Simulation summary

r2SCAN+D4 predicts that SiNCl in Pca21, no. 29 has a formation energy with respect to competing phases of -10 meV/atom.
r2SCAN+rVV10 predicts that Rb2MoSe4 in P21/m has a formation energy with respect to competing phases of 7 meV/atom.